r2SCAN+rVV10 run on hexagonal MoP(10-10) on top of A15 W(100) finished: interfacial work of separation = 4.87 J/m2, shortest interatomic distance across the interface = 2.37 Å, work function difference (film minus the substrate) = 0.28 eV
DFT (r2SCAN) run on YSi/Si(111) Schottky junction, with As segregated at the interface finished: interfacial energy per unit area (γ_int) = 0.56 J/m2
r2SCAN+rVV10 run on monoclinic As2Se3(010) on top of half-Heusler TaRuSb(110) finished: interfacial work of separation = 1.45 J/m2, shortest interatomic distance across the interface = 2.47 Å, dipole potential step across the interface = 0.26 eV
r2SCAN+rVV10 run on rhombohedral Al4C3(0001) on top of cubic AgBr(100) finished: interfacial work of separation = 0.65 J/m2, shortest interatomic distance across the interface = 2.44 Å, dipole potential step across the interface = -1.06 eV
r2SCAN+rVV10 run on orthorhombic Ta5B6(010) on top of hexagonal AlN(10-10) finished: shortest interatomic distance across the interface = 1.57 Å
r2SCAN+rVV10 run on Cu3Au(111)/SiC(110) (zinc blende type) interface (remark: this method failed its lab check) finished: interfacial work of separation = 2.66 J/m2, work of adhesion (capped at twice the metal surface energy) = 2.66 J/m2, angle of contact = 51 deg
r2SCAN+rVV10 with HSE06 band edges run on trigonal SiO2(10-10) covered by ζ-Fe2N-type W2C(010) (remark: this method failed a lab check: a barrier's change between two metals on one substrate) finished: n-SBH = 2.76 eV, p-SBH = 5.10 eV
DFT (r2SCAN) run on Hf5Si3 on Ga2AsP(110) finished: interfacial energy per unit area (γ_int) = 0.79 J/m2
a dielectric-dependent hybrid with spin–orbit coupling run on KTaO3/YInxLu1−xO3 (x = 0.75) on YIn0.75Lu0.25O3(001) (remark: this method failed a lab check: barrier for electrons) finished: E_c(second layer) - E_c(first layer) = 1.559 eV
r2SCAN+rVV10 with HSE06 band edges run on t-HfO2(001) covered by tetragonal Hf3Te2(001) (remark: this method failed a lab check: a barrier's change between two metals on one substrate) finished: n-SBH = 2.10 eV, p-SBH = 4.21 eV
r2SCAN+rVV10 run on I-42m Cu2HgSiTe4(110) on I4mm Pb2ZrTiO6(100) [perovskite (110)] finished: shortest interatomic distance across the interface = 1.90 Å
r2SCAN+rVV10 with HSE06 band edges run on P-3m1 Rb2PtC2(10-10) on F-43m CdS(110) finished: E_v(film) - E_v(substrate) = 2.45 eV, E_c(film) - E_c(substrate) = 1.83 eV
r2SCAN+rVV10 with HSE06 band edges run on C2/c CaAl4O7(100) on P-4m2 InGaP2(001) [zincblende (100)] finished: E_v(film) - E_v(substrate) = -3.04 eV, E_c(film) - E_c(substrate) = 1.06 eV
r2SCAN+rVV10 run on orthorhombic CoB(001) on top of tetragonal Cu2HgSiTe4(001) finished: shortest interatomic distance across the interface = 1.98 Å, dipole potential step across the interface = 0.38 eV
DFT (r2SCAN) run on crystalline Ti3AlN4 deposited on Al2O3 (remark: a learned potential made the glass) finished: work function of the separated electrode = 2.613 eV, unrelaxed work of separation = 1.729 J/m2
r2SCAN with hybrid band edges run on Hf0.7Dy0.3O1.85/4H-SiC interface (remark: a learned potential made the glass; this method failed a lab check: barrier for electrons; 4f levels left out) finished: E_c(insulator) - E_c(semiconductor) = 0.754 eV